Simulation summary

MgSn₂Se₂Te (space group Fmm2)
functional: hybrid DFT (HSE06)
calculated Eg^dir: 0.540 eV

In₂Al₂PSb₃ (space group R3m)
functional: hybrid DFT (HSE06)
calculated Eg^dir: 0.255 eV

1T-TiS₂, under +3% shear between [11̄00] and [112̄0]
functional: HSE06+D3(BJ)
remark: doubtful
calculated Eg^dir: 1.028 eV

hexagonal Y₂O₃ (space group P3̄m1)
functional: r²SCAN+SOC
calculated Eg^dir: 5.305 eV
experiment: Y2O3 (Ia-3): band gap = 5.6 eV (approximate)

Ag4TeO4S (space group P213), at 20 GPa
functional: hybrid DFT (HSE06)
calculated Eg^dir: 2.362 eV

orthorhombic ZnSiN2 (space group Pna21), +3% shear strain between [001] and [100]
functional: DFT (PBEsol)
calculated Eg^dir: 3.583 eV

Fe₂Si₈As₃P₅ (space group P1), P1-type order, 58% pairs of dissimilar atoms
functional: HSEsol
calculated Eg^dir: 1.936 eV

strontium copper fluoride (SrCu₆F₈) (space group R3̄)
functional: MGGAC
calculated Eg^dir: 0.649 eV

Mg6S5Se (space group C2/m)
functional: DD-RSH-CAM
calculated Eg^dir: 4.002 eV

SbSe₂ (space group C2/m)
functional: rev-vdW-DF2
calculated Eg^dir: 0.597 eV

Sb₄As₂TeS₃ (space group Cm), +1.6% strain along [010], no Poisson relaxation
functional: rev-vdW-DF2
remark: doubtful: the gap is so narrow that the bands may be crossed or inverted
calculated Eg^dir: 0.127 eV

CaZrTi2O7 (space group C2)
functional: optB86b-vdW
calculated Eg^dir: 3.841 eV

B₅N₄P (space group Imm2)
functional: WC
calculated Eg^dir: 0.466 eV

InAl11O17 (space group P63/mmc)
functional: hybrid DFT (HSE06)
calculated Eg^dir: 4.829 eV

LiTaS3 (space group R3c)
functional: GW (G0W0 from r²SCAN)
calculated Eg^dir: 1.301 eV

CdGeN2 (space group I-42d)
functional: SCAN0
calculated Eg^dir: 3.056 eV

BaCu2SnS4 (space group I222)
functional: hybrid DFT (HSE06)
calculated Eg^dir: 2.155 eV
experiment: BaCu2SnS4 (P31): band gap = 1.95 eV

Sc2Sb2Se3Te3 (space group Pm), at 4 GPa
functional: OFR2
calculated Eg^dir: 0.397 eV

indium gallium aluminum phosphide (In₃Ga₄AlP₈) (space group Pm)
functional: HSE06@PBE
calculated Eg^dir: 1.796 eV

lithium titanium niobium oxide (Li₂Ti₇Nb₆O₃₀) (space group P3)
functional: DFT (LDA)
calculated Eg^dir: 2.379 eV

C₁₈H₁₂N₂S₂ (space group P1̄), P = 2 GPa
functional: rVV10
calculated Eg^dir: 0.578 eV

C6H11Cl3O2 (space group P21/c)
functional: optPBE-vdW
calculated Eg^dir: 5.410 eV

lead molybdenum oxide (Pb₃MoO₆) (space group C2/m), -3% biaxial strain parallel to (001)
functional: hybrid DFT (HSE06)
calculated Eg^dir: 2.068 eV
median optical excitation energy: 6.025 eV
total energy per atom referenced to zero strain: 13.41 meV per atom
mean in-plane stress (negative in compression): -4.586 GPa

Ga2Si4O11 (space group P-1)
functional: v2-sregTM
calculated Eg^dir: 3.874 eV